Calculated properties

Compound & Case & Method & Remark & log10 of the net rate per site in s⁻¹ at 150 °C, ignoring competing reactions & log10 of the net rate per site in s⁻¹ at 250 °C, ignoring competing reactions & log10 of the net rate per site in s⁻¹ at 350 °C, ignoring competing reactions \\
\hline
amorphous SiO$_2$ with 4.1 OH/nm² & reaction [C5H13O2Si]* + Ru(tmm)(CO)3 → [C5H13O2Si]Ru(tmm)(CO)2* + CO (Ru(tmm)(CO)3 = tricarbonyl(trimethylenemethane)ruthenium) at a full inhibitor layer of trimethoxy(propyl)silane (bound by Si(nPr)(OMe)3 + H* → SiC5H13O2* + CH4O; 2.8 per nm²), A = 1.45 nm², P = 10 Pa & transition-state theory on optB88-vdW//r²SCAN+rVV10 & not checked against measurements; an unconfirmed saddle; one patch of a glass that a learned potential made; the separated products may be too high; the slab has a lower form; with estimated vibrations & -14.3 & -11.9 & -10.3 \\